Simulation summary

## amorphous GeO2 network, one NH3 molecule, at one cell's lowest site, centred 2.58 Å from the nearest atom of the undisturbed glass, closest contact N to Ge 2.02 Å
r2SCAN+rVV10 results
remark: not checked against measurements; a learned potential made the glass
solution energy E_sol (gas-phase reference, negative = bound): -1.91 eV
zero-point correction to the dissolution energy: 0.15 eV

## cubic RuAl (Pm-3m), Ca substituting for Ru
PBEsol on r2SCAN geometries results
remark: not checked against measurements
heat of solution of calcium (references: bulk Ca and bulk Ru): 2.37 eV

## amorphous Al3O3N with one added Ti atom, charge +4, Fermi level at mid-gap, mean over cells' lowest sites
PBEsol on r2SCAN geometries results
remark: not checked against measurements; a learned potential made the glass
E_sol (ref. bulk Ti): -0.23 eV
dissolution energy with respect to a free Ti atom: -6.06 eV

## tetragonal IrO2 (P42/mnm), Co substituting for O
r2SCAN results
remark: not checked against measurements
solution energy of Co relative to bulk Co and O2: 4.55 eV

## amorphous SrTiO3 with one added Ru atom, charge +2, Fermi level at mid-gap, mean over cells' lowest sites
r2SCAN results
remark: not checked against measurements; a learned potential made the glass
E_sol (ref. bulk Ru): 1.61 eV
dissolution energy with respect to a free Ru atom: -4.66 eV

## amorphous InGaZnO4 network, one Ne atom, at one cell's lowest site, centred 2.15 Å from the nearest atom of the undisturbed glass, closest contact Ne to O 2.40 Å
r2SCAN+rVV10 results
remark: not checked against measurements; a learned potential made the glass
solution energy E_sol (gas-phase reference, negative = bound): 0.56 eV
zero-point correction to the dissolution energy: 0.04 eV

## interstitial La atom in Si-rich hydrogenated amorphous silicon nitride (a-SiN:H) containing 13 at.% H, charge +1, Fermi level at mid-gap, mean over cells' lowest sites
HSE06 on r2SCAN geometries results
remark: not checked against measurements; the glass is a bond-switching model
dissolution energy with respect to a free La atom: -5.09 eV

## ZrB2 (P6/mmm), interstitial Li
r2SCAN results
remark: not checked against measurements; may not be converged with the cell's size
dissolution energy of Li, referenced to bulk Li: 5.79 eV

## orthorhombic ZrSi2 (Cmcm), F at an interstitial site, most stable site, F next to 1 Si and 1 Zr, F taken from HF with release of H2
r2SCAN results
remark: not checked against measurements
dissolution energy neglecting zero-point vibrations: 1.90 eV
ZPE-corrected solution energy: 1.85 eV

## tetragonal Ru2Al3 (I4/mmm), Pt substituting for Al, the lowest of the inequivalent sites
r2SCAN results
remark: not checked against measurements
heat of solution of platinum (references: bulk Pt and bulk Al): 1.58 eV

## extra Sc atom in porous organosilicate glass (SiCOH) with two methyl groups to three Si, charge +2, Fermi level at mid-gap, mean over cells' lowest sites
r2SCAN results
remark: not checked against measurements; the glass is a bond-switching model
E_sol (ref. bulk Sc): 1.10 eV
dissolution energy with respect to a free Sc atom: -2.91 eV

## cubic RhAl (Pm-3m), Br bound to the Al vacancy, Br next to 8 Rh and 6 Al, including the vacancy's formation, Br taken from Br2 gas, removed Al referred to the pure element
r2SCAN+rVV10 on rescaled r2SCAN geometries results
remark: not checked against measurements
dissolution energy neglecting zero-point vibrations: 5.62 eV
solution energy E_sol with r²SCAN ZPE: 5.64 eV

## amorphous WO3 with one added Ir atom, charge +2, Fermi level at mid-gap, mean over cells' lowest sites
r2SCAN results
remark: not checked against measurements; a learned potential made the glass; the glass settled further in some cells; charge or spin leaves the guest in some cells
E_sol (ref. bulk Ir): -0.29 eV
dissolution energy with respect to a free Ir atom: -7.39 eV

## hexagonal MoP (P-6m2), Nb at an interstitial site
r2SCAN results
remark: not checked against measurements; it pushes an atom of Mo off its site
dissolution energy of Nb, referenced to bulk Nb: 6.63 eV

## an extra Co atom in amorphous GeS2, charge +1, Fermi level at mid-gap, mean over cells' lowest sites
DD-PBE0 on r2SCAN geometries results
remark: not checked against measurements; a learned potential made the glass; the guest binds to a flaw of the glass in some cells
dissolution energy with respect to a free Co atom: -3.58 eV

## an extra Pt atom in amorphous TiB2, relaxed from the largest voids, mean over sites
PBEsol on r2SCAN geometries results
remark: not checked against measurements; a learned potential made the glass; the glass settled further at some sites; an estimate, as the glass settled further at some sites
E_sol (ref. bulk Pt): -0.67 eV

## orthorhombic MoN (Pnma), Ge substituting for Mo
RPBE on r2SCAN geometries results
remark: not checked against measurements; the perfect host can distort, which makes this less sure
heat of solution of germanium (references: bulk Ge and bulk Mo): 3.33 eV

## cubic IrAl (Pm-3m), Ar bound to the Al vacancy, Ar next to 8 Ir and 6 Al, including the vacancy's formation, Ar taken from Ar gas, removed Al referred to the pure element
PBEsol on rescaled r2SCAN geometries results
remark: not checked against measurements; the real crystal is probably full of vacancies, unlike this ideal one
dissolution energy neglecting zero-point vibrations: 8.22 eV
solution energy E_sol with r²SCAN ZPE: 8.27 eV

## hexagonal WC (P-6m2), Fe substituting for C, rich limits set by the pure elements or spontaneous vacancies, ignoring other compounds
r2SCAN results
remark: not checked against measurements
Fe impurity formation energy in the W-rich limit, referenced to bulk Fe: 6.34 eV
Fe impurity formation energy in the C-rich limit, referenced to bulk Fe: 6.80 eV

## an extra Be atom in amorphous Zr41Si11N48, relaxed from the largest voids, mean over sites
RPBE on r2SCAN geometries results
remark: not checked against measurements; a learned potential made the glass; the glass settled further at some sites
E_sol (ref. bulk Be): -0.15 eV

## amorphous Cu50Zr50 with one added La atom, relaxed from the largest voids, mean over sites
r2SCAN results
remark: not checked against measurements; a learned potential made the glass
E_sol (ref. bulk La): 1.29 eV
solution energy at the easiest hop's saddle against bulk La: 2.71 eV

## WSi2 (I4/mmm), P trapped at a vacancy of Si, P next to 5 W and 9 Si, including the vacancy's formation, P taken from P2 gas, removed Si referred to the pure element
RPBE on rescaled r2SCAN geometries results
remark: not checked against measurements; vacancy energies converge slowly with the cell's size in this crystal
dissolution energy neglecting zero-point vibrations: -0.19 eV
solution energy E_sol with r²SCAN ZPE: -0.15 eV

## cubic Mo3Al (Pm-3n), Ru substituting for Al, rich limits set by the pure elements or spontaneous vacancies, ignoring other compounds
r2SCAN results
remark: not checked against measurements
Ru impurity formation energy in the Mo-rich limit, referenced to bulk Ru: 0.71 eV
Ru impurity formation energy in the Al-rich limit, referenced to bulk Ru: 1.74 eV

## amorphous In2O3 with one added Ni atom, charge +2, Fermi level at mid-gap, mean over cells' lowest sites
r2SCAN+rVV10 on r2SCAN geometries results
remark: not checked against measurements; a learned potential made the glass; charge or spin leaves the guest in some cells; an electronic state is unsure
E_sol (ref. bulk Ni): -2.01 eV
dissolution energy with respect to a free Ni atom: -6.86 eV

## amorphous Al3O3N, one Ne atom, at one cell's lowest site, centred 2.2 Å from the nearest atom of the undisturbed glass, closest contact Ne to O 2.36 Å
PBE0-D3(BJ) on r2SCAN+rVV10 geometries results
remark: not checked against measurements; a learned potential made the glass
solution energy E_sol (gas-phase reference, negative = bound): 0.71 eV

## HfN (Fm-3m), Sb on Hf's site
RPBE on r2SCAN geometries results
remark: not checked against measurements
heat of solution of antimony (references: bulk Sb and bulk Hf): 6.84 eV

## amorphous GeS2, one CO molecule, at one cell's lowest site, centred 3.04 Å from the nearest atom of the undisturbed glass, closest contact O to S 3.13 Å
r2SCAN on r2SCAN+rVV10 geometries results
remark: not checked against measurements; a learned potential made the glass
solution energy E_sol (gas-phase reference, negative = bound): 0.08 eV

## amorphous Ni55W45 with one added La atom, relaxed from the largest voids, mean over sites
PBEsol on r2SCAN geometries results
remark: not checked against measurements; a learned potential made the glass
E_sol (ref. bulk La): 1.89 eV
solution energy at the easiest hop's saddle against bulk La: 4.36 eV

## NbSi2 (P6222), Os on Nb's site
RPBE on r2SCAN geometries results
remark: not checked against measurements
heat of solution of osmium (references: bulk Os and bulk Nb): 1.24 eV

## cubic OsAl (Pm-3m), Br bound to the Al vacancy, Br next to 8 Os and 6 Al, including the vacancy's formation, Br taken from Br2 gas, removed Al referred to the pure element
RPBE on rescaled r2SCAN geometries results
remark: not checked against measurements
dissolution energy neglecting zero-point vibrations: 5.43 eV
solution energy E_sol with r²SCAN ZPE: 5.44 eV

## Ta2N (P-31m), B trapped at a vacancy of Ta, B next to 5 Ta and 2 N, including the vacancy's formation, B taken from B2H6 with release of H2, removed Ta referred to the pure element
r2SCAN results
remark: not checked against measurements; a site further from the vacancy may bind it more
dissolution energy neglecting zero-point vibrations: 2.69 eV
ZPE-corrected solution energy: 2.37 eV

## cubic Ni3Si (Pm-3m), Sc substituting for Si, rich limits set by the pure elements or spontaneous vacancies, ignoring other compounds
PBEsol on r2SCAN geometries results
remark: not checked against measurements
Sc impurity formation energy in the Ni-rich limit, referenced to bulk Sc: -1.29 eV
Sc impurity formation energy in the Si-rich limit, referenced to bulk Sc: 0.83 eV